DFT results

Formula	Space group	Functional	Average volume per atom [A^3/atom]
K$_2$Pd$_3$S$_4$	Fmmm	HSE	24.1
Ca4Co3H12	Im-3m	r²SCAN	9.1
AgCuB2S4	I-4	GGA-PBE	15.4
H$_{10}$Na$_6$Pt$_3$	Fmmm	r²SCAN	13.9
CsCuCoF7	Pc	r2SCAN+U	14.5
Ca$_2$Hf$_5$O$_{12}$	P$\bar{1}$	GGA-PBE	12.8
F$_5$Mn$_2$Na	P$\bar{1}$	r²SCAN	12.9
GaTe$_6$Y$_3$	Fdd2	r2SCAN+rVV10	33.7